Simulation summary

compound; space group; system; method; result
Ca-Li-Pd compound Ca8LiPd3; P422; -; r2SCAN+D3(BJ)-ATM; density of states within about 0.4 eV of the Fermi level 0.644 states/eV per atom
Sn4Pb2SiC; I-4; -; SG4; "density of states within about 0.4 eV of the Fermi level 0.227 states/eV per atom; energy of mixing from Sn2PbSi and Sn2PbC in the I-42d structure 0.296 meV/atom"
YTiSi; P4/nmm; -; r2SCAN; "density of states within about 0.4 eV of the Fermi level 0.947 states/eV per atom; highest zone-centre vibration of the computed cell 308.3 cm⁻¹"
Ge5C; P2_1; -; PBEsol; density of states within about 0.4 eV of the Fermi level 0.338 states/eV per atom
TiZr3SSe7; P3m1; (0001)-plane biaxial strain: -0.5%; rVV10; "density of states within about 0.4 eV of the Fermi level 0.238 states/eV per atom; energy relative to the unstrained cell 0.502 meV/atom; mean in-plane stress, positive in tension -0.611 GPa"
Sn3Si5Ge8; R3m; -; LDA; density of states within about 0.4 eV of the Fermi level 0.076 states/eV per atom
SnSb3 (tin antimonide); Pmm2; -; HSE06; density of states within about 0.4 eV of the Fermi level 0.372 states/eV per atom
TaTi2C3; P4/nmm; -; HSE06; density of states within about 0.4 eV of the Fermi level 0.187 states/eV per atom
Ba-Pt compound BaPt5; P6/mmm; -; r2SCAN+D3(BJ)-ATM; density of states within about 0.4 eV of the Fermi level 0.637 states/eV per atom
Ag3AlB8 (silver aluminum boride); P6/mmm; lattice fixed to that of Mg3AlB8; r2SCAN+rVV10; density of states within about 0.4 eV of the Fermi level 0.221 states/eV per atom
Ti-Nb-Mo compound Ti2NbMo3; Pm; -; r2SCAN; density of states within about 0.4 eV of the Fermi level 0.861 states/eV per atom
Zr3As4; I-43d; -; rev-vdW-DF2; density of states within about 0.4 eV of the Fermi level 0.269 states/eV per atom
La-Ag-Al-Ga compound La2Ag6AlGa3; P-6m2; lattice fixed to that of Sr2Ag6AlGa3; HSE06; density of states within about 0.4 eV of the Fermi level 0.477 states/eV per atom
Cd3Ir2Ag; P4/mmm; -; PBEsol; "density of states within about 0.4 eV of the Fermi level 0.514 states/eV per atom; highest zone-centre vibration of the computed cell 194.9 cm⁻¹"
GaZrN2 (gallium zirconium nitride); C2/m; -; LDA; density of states within about 0.4 eV of the Fermi level 0.251 states/eV per atom
HfZrMoN3 (hafnium zirconium molybdenum nitride); P-6m2; -; rev-vdW-DF2; density of states within about 0.4 eV of the Fermi level 0.542 states/eV per atom
Pt-Sn-Pb compound Pt6SnPb5; R32; -2.25% biaxial (0001) strain at constant perpendicular cell length; rev-vdW-DF2; "density of states within about 0.4 eV of the Fermi level 0.457 states/eV per atom; energy relative to the unstrained cell 15.28 meV/atom; mean in-plane stress, positive in tension -5.185 GPa"
SrAuZn2Si (strontium gold zinc silicide); Fmm2; -; r2SCAN; "density of states within about 0.4 eV of the Fermi level 0.300 states/eV per atom; highest zone-centre vibration of the computed cell 303.7 cm⁻¹; energy of mixing from SrAuZn3 and SrAuSi3 in the I4mm structure -97.65 meV/atom"
Mg2NbO3 (magnesium niobium oxide); C2/m; -; r2SCAN; "density of states within about 0.4 eV of the Fermi level 0.325 states/eV per atom; highest zone-centre vibration of the computed cell 571.2 cm⁻¹"
Mg2LaGdSc4Pt4; C2/m; -; HSE06; "density of states within about 0.4 eV of the Fermi level 0.620 states/eV per atom; spin polarisation near the Fermi level -1.30 %; largest spin moment on one atom 7.218 μB"
Cd2CuZnO4 (cadmium copper zinc oxide); P-42m; -; MS-B86bl; "density of states within about 0.4 eV of the Fermi level 0.224 states/eV per atom; spin polarisation near the Fermi level -37.65 %; largest spin moment on one atom 0.651 μB"
La-Au-In-Ga compound LaAuInGa2; C2; -; r2SCAN+SOC; density of states within about 0.4 eV of the Fermi level 0.293 states/eV per atom
Mn-Fe-Co-Al compound Mn2FeCoAl8; I4/mmm; -; HSE06; "density of states within about 0.4 eV of the Fermi level 0.177 states/eV per atom; spin polarisation near the Fermi level -35.82 %; largest spin moment on one atom 1.391 μB"
Ru-Cu compound RuCu2; Cmcm; -; HSE06; density of states within about 0.4 eV of the Fermi level 0.556 states/eV per atom